Calculated properties

Calculations on Ru₂W (P3̄m1) with r²SCAN yield a density of states within about 0.2 eV of the Fermi level of 0.875 states/eV per atom, a mean Fermi velocity of 3.989 10⁵ m/s, a shear modulus (Hill average) of 99.42 GPa, a Young's modulus (Hill average) of 269.3 GPa, an elastic constant C11 of 535.8 GPa and an elastic constant C12 of 265.9 GPa.